DFT results

crystal	case	theory	remark	result
SiHCl3 adsorbate on a tetragonal MoSi2(112) slab with Si termination and a pre-existing F adlayer of 14.5 atoms nm⁻²	periodic surface cell of 1.24 square nanometres	RPBE//rev-vdW-DF2	the same calculation in rev-vdW-DF2 missed its lab check on clean surfaces; the surface itself rearranges; the layer has a lower arrangement that the search missed; may include a further rebuilding of the surface	Ead (negative = bound) 0.34 eV; ΔE_ads relative to the clean surface (positive = weaker adsorption) 0.12 eV
SiH4 on NiSi2(111) with Si termination and an Ni precoverage of 13.0 per nm²	periodic surface cell of 1.15 square nanometres	r2SCAN+rVV10//rev-vdW-DF2	the same calculation in rev-vdW-DF2 missed its lab check on clean surfaces	Ead (negative = bound) -1.91 eV
CH3 adsorbed on silicon-terminated NbSi2(10-12) after deposition of 9.8 at./nm² of silicon	periodic surface cell of 1.53 square nanometres	RPBE//rev-vdW-DF2	the same calculation in rev-vdW-DF2 missed its lab check on clean surfaces	Ead (negative = bound) -2.26 eV; ΔE_ads relative to the clean surface (positive = weaker adsorption) -0.24 eV
ClF3 on α-cristobalite SiO2 (101) with 4.9 F per square nanometre	not dissociated, surface concentration 0.61E14 cm-2	r2SCAN+rVV10	not checked against measurements	energy of adsorption, negative when adsorption is favorable -0.36 eV
N2O on the fluorinated rutile SnO2(110) surface carrying 4.7 terminal and 4.7 bridging F atoms per nm²	not dissociated, surface concentration 0.78E14 cm-2	ωB97M-V//r2SCAN+rVV10	not checked against measurements; depends on the slab's thickness	energy of adsorption, negative when adsorption is favorable -0.28 eV
HCOOH coadsorbed with EtCp on Mo(110) (EtCp preadsorbed at 2.3 nm⁻²)	periodic surface cell of 1.75 square nanometres	r2SCAN+rVV10//rev-vdW-DF2	the same calculation in rev-vdW-DF2 missed its lab check on clean surfaces	Ead (negative = bound) -1.71 eV
O3 on CH3-precovered Ru(0001) (5.9 CH3/nm²)	periodic surface cell of 1.02 square nanometres	optB88-vdW//rev-vdW-DF2	the same calculation in rev-vdW-DF2 missed its lab check on clean surfaces; includes a transfer of charge that depends on the cell, and is probably overstated; an adsorbed state may be short-lived; only a state on top of the layer, and a chemisorbed one may have been missed; it may split as it lands	Ead (negative = bound) -1.02 eV
MoO2Cl2 adsorbed on Si-terminated Mo3Si(110) precovered with 7.4 Cl per nm²	1.35 nm² cell	optB88-vdW//rev-vdW-DF2	the same calculation in rev-vdW-DF2 missed its lab check on clean surfaces; the layer rearranges into a higher form than its reference, and a lower one may exist	Ead (negative = bound) -0.91 eV
HBr adsorbed on Al-terminated Al3Ta(110) precovered with 7.2 Br per nm²	1.4 nm² cell	r2SCAN+rVV10//rev-vdW-DF2	the same calculation in rev-vdW-DF2 missed its lab check on clean surfaces; the surface itself rearranges; the layer has a lower arrangement that the search missed; may include a further rebuilding of the surface	Ead (negative = bound) -0.25 eV; ΔE_ads relative to the clean surface (positive = weaker adsorption) 0.05 eV
Hf(NMe2)4 adsorbed on 4H-SiC(000-1), with one H on each top C atom	not dissociated, surface concentration 1.02E14 cm-2	ωB97M-V//r2SCAN+rVV10	not checked against measurements	energy of adsorption, negative when adsorption is favorable -0.88 eV
CH3CN adsorbed on silicon-terminated CoSi2(111) after deposition of 16.1 at./nm² of silicon	periodic surface cell of 1.12 square nanometres	r2SCAN+rVV10//rev-vdW-DF2	the same calculation in rev-vdW-DF2 missed its lab check on clean surfaces	Ead (negative = bound) -1.10 eV; ΔE_ads relative to the clean surface (positive = weaker adsorption) 0.41 eV
GaMe3 adsorbed on Si(100)-(2×1), with one Br on each dimer atom	not dissociated, surface concentration 0.85E14 cm-2	ωB97M-V//r2SCAN+rVV10	not checked against measurements; at best metastable, as a reacted form is lower in r2SCAN+rVV10	energy of adsorption, negative when adsorption is favorable -0.46 eV